pristine W(110), reaction [C5H14NSi]* + Hf(NMe2)4 → NMe2* + [C5H14NSi]Hf(NMe2)3* (Hf(NMe2)4 = tetrakis(dimethylamido)hafnium) at a full inhibitor layer of (dimethylamino)trimethylsilane (bound by SiMe3(NMe2) → SiC5H14N* + ½ H2; 2.0 per nm²), slab cell with a surface area of 1.48 nm²; r2SCAN+rVV10; shorter of the two reacting Hf-N distances at the TS 2.51 Å; longer of the two Hf-N distances involved in the reaction at the transition state 2.97 Å; reacting N-W distance at the transition state 2.22 Å